Simulation summary

Ba26NO26Y (space group Fm-3m) by r²SCAN0 -> formation energy -2.70 eV per atom
C2OTi6 (space group P42/mnm), (210) surface plane by r²SCAN -> work function 3.87 eV
AuGa3Ni4 (space group Cmmm) by r²SCAN -> formation energy -0.28 eV per atom
perovskite NaO3W by GGA-PBEsol -> formation energy -2.18 eV per atom
As2O5 (space group C2/c) by r²SCAN -> electronic permittivity by r2SCAN 3.61
F4Ge7Se12 (space group P-4) by r²SCAN+rVV10 -> bulk modulus 18 GPa
Cs2CuAlCl5F (space group P-1) by r²SCAN -> formation energy -2.04 eV per atom
CaHfLu2Se6 (space group C2) by r²SCAN -> shear modulus 29 GPa, Young's modulus 71 GPa
Ga2IrNiTh (space group P4/nmm) by r²SCAN -> shear modulus 53 GPa
Y4Cu2Te3 (space group P-3m1) by r²SCAN -> shear modulus 25 GPa, Young's modulus 67 GPa
CsNaZr6Co2P4S4 (space group R-3m) by r²SCAN -> shear modulus 56 GPa, Young's modulus 141 GPa
Mo9S26 (space group Cm) by DD-r²SCANH with spin-orbit coupling -> excess of the least direct gap over the band gap by DD-r2SCANH 0.00 eV
AsNiZr (space group Pnma) by r²SCAN -> shear modulus 76 GPa, Young's modulus 200 GPa
Co2FeSi3 (space group P212121) by r²SCAN -> largest atomic moment 0.81 μB, magnetisation 0.00 T, size of the spin polarisation at Fermi level 0.00 %, lead of parallel spins over the best other order -12 meV per magnetic atom
Y15Ga3TeS11 (space group P1), (-111) surface by r²SCAN -> surface energy 0.82 J/m²
CsC6 (space group P6/mmm) by r²SCAN -> bulk modulus 113 GPa